[revTPSS] VTc (Pm-3m): E_form = -0.39 eV per atom